crystal  case  functional  remark  σ_peak (O K-edge absorption, 1st of 3 peaks) [Mb]  O K-edge XANES peak height (absolute cross section, 2nd of 3 peaks) [Mb]  absolute height of the 3rd of 3 oxygen K-edge absorption peaks [Mb]
amorphous InGaZnO4 of low density (5.24 g/cm³)  O atom (neighbours Ga at 1.83 Å (which has 4 O), In at 2.09 Å (5 O), In at 2.19 Å (5 O)), defect-free, quenched sample 4, 1 eV broadening, energy scale calibrated to ZnO's measured peak  r2SCAN with a full core hole  not checked against measurements; a learned potential made the glass  1.15  0.78  0.51